Calculated properties

At the HSE06 level, tetragonal barium molybdate (ε_[100] = -3%, uniaxial) (remark: doubtful) shows an electron effective mass of 2.19 mₑ.

According to HSE12, Mo₂PtSe₂Te₄ [P6̄m2] has a density of states N(E) averaged over approximately EF ± 0.2 eV of 0.205 states/eV per atom.

At the HSE06 level, LuFeGa5 [P4/mmm] shows a density of states N(E) averaged over approximately EF ± 0.2 eV of 0.289 states/eV per atom.

According to LDA, Hf₄C₃O [R3̄m] (remark: doubtful: it includes the strain energy of another functional's geometry) has a heat of formation of -1.5 eV atom⁻¹.

According to LDA, SrS3 [Aea2] (-1.2% biaxial strain in the (001) plane) has an atomic volume of 23 Å3/atom.

At the r2SCAN level, C₁₆H₁₆N₂O₄ [P1̄] (remark: doubtful) shows a mh* (harmonic average over directions) of 2.739 mₑ.

At the r2SCAN-L level, WCoY₂O₆ [R3̄] shows a maximum local spin moment of 1.849 μ_B.

According to OFR2, In5GaS8 [I-4] has a density of states N(E) averaged over approximately EF ± 0.4 eV of 0.258 states/eV per atom.

According to GFN1-xTB (tight binding), Al₃P₂As [C2/m] (Immm ordering) has an atomic volume of 17 Å3/atom.

At the r2SCAN+rVV10 level, SnZnS₃ [R3̄] (remark: doubtful: it includes the strain energy of another functional's geometry) shows a heat of formation of -0.7 eV atom⁻¹.

At the rev-vdW-DF2 level, orpiment (arsenic(III) sulfide) shows a mh* (harmonic average over directions) of 0.757 mₑ.

According to TPSSh, C₂₀Br₁₄N₄ [P1̄] (3 GPa) has a calculated minimum direct band gap of 1.874 eV.